First-principles data

At the GGA-PBEsol level, the Ir-Cu-Al compound IrCuAl6 in #123 shows an atomic volume of 14.4 Å³/atom.